Simulation summary

formula & symmetry & case & method & remark & result \\
\hline
Be2TeSe & Pca21, #29 & - & r²SCAN+rVV10 & - & G-modulus 49 GPa; modulus of elasticity 119 GPa \\
Ge12Si12O47Te & P1, #1 & - & r2SCAN & - & E_form -2.3 eV per atom \\
Ti5Si3C & P63/mcm & - & r2SCAN & - & {0001} Wulff area fraction 1 % \\
Al4Y & Imma, #74 & - & r2SCAN & - & theoretical density 3.47 g/cm^3; decomposition energy ΔEd (compound minus competing phases) 17 meV per atom; cohesive energy 4.06 eV per atom; DOS at EF 0.26 per eV per atom \\
(10-10)-oriented SnKP surface & P63mc, #186 & - & r2SCAN & - & E_vac − EF 2.8 eV \\
Ni12Mg11AgO24 & Cm, #8 & - & r²SCAN+U & the magnetic order is undecided & maximum local moment m_max 1.69 μB; μ_0M_s 0.13 T; energetic preference for ferromagnetism over the lowest-lying alternative ordering -58.2 meV per magnetic atom \\
Ta2MgN4 & Cmcm, #63 & - & r2SCAN & - & bulk modulus K 218 GPa \\
(1 0 0)-oriented SrLi4Cs2Ge24P24 surface & P4/m, #83 & - & r²SCAN+rVV10 & - & VBM depth below vacuum 3.7 eV \\
(1 1 0)-oriented TiCd14Te16 surface & P-42m, #111 & - & r²SCAN+rVV10 & may be polar & γ_surf 0.4 J/m² \\
HfMgLu2As4 & I4/mmm, #139 & hydrogen at an interstitial site & r2SCAN & - & H–host binding energy for a single guest atom -1.07 eV; excess volume of the cell with one added H atom over the pristine cell 1.7 Å3; change in total magnetic moment of the cell on adding one H atom 0.00 μB \\
TaUC2 & P63/mmc, #194 & - & r2SCAN & - & maximum local moment m_max 0.98 μB; μ_0M_s 0.25 T; absolute value of the spin polarization at EF 85 %; energetic preference for ferromagnetism over the lowest-lying alternative ordering 27 meV per magnetic atom \\
Th4ZrAgIn2 & I4/mcm & - & r2SCAN & - & bulk modulus K 77 GPa \\
TiAlLaSrO6 & F-43m, #216 & - & r2SCAN & - & calculated Eg^dir 3.30 eV \\
In2SiSe3 & P-1, #2 & - & r²SCAN+rVV10 & - & atomic volume 28 Å^3/atom \\
GaSiO3 & P-31m, #162 & - & r2SCAN & - & bulk modulus K 159 GPa \\
Ta2FeZn3N6 & P21, #4 & - & r2SCAN & - & G-modulus 51 GPa; modulus of elasticity 139 GPa \\